Calculated properties

Formula; Symmetry; Case; Theory; Result
NaZnAsO4; I-4; -; DFT (PBEsol); "lattice constant a 5.102 Å; lattice constant c 7.775 Å; density 3.730 g/cm³; mean distance to the nearest neighbour 1.843 Å"
CoPtSr2Si2; P-4m2, no. 115; +1.6% isotropic strain within the (001) plane; DFT (r2SCAN); "lattice constant a 4.012 Å; lattice constant c 8.979 Å; density 5.576 g/cm³; mean distance to the nearest neighbour 2.646 Å; shortest distance from Sr to its first shell of neighbours 3.193 Å; longest distance from Sr to its first shell of neighbours 3.389 Å"
PtS2F2; C2/m, no. 12; at 3 GPa; r2SCAN+rVV10; "lattice constant a 6.798 Å; lattice constant b 3.127 Å; lattice constant c 8.409 Å; density 5.805 g/cm³; mean distance to the nearest neighbour 1.961 Å; shortest distance from Pt to its first shell of neighbours 2.019 Å"
VNi2Te6; C2/m; at 1.5 GPa; rVV10; "lattice constant a 12.32 Å; lattice constant b 3.762 Å; lattice constant c 10.73 Å; density 6.853 g/cm³; mean distance to the nearest neighbour 2.614 Å; shortest distance from Te to its first shell of neighbours 2.576 Å"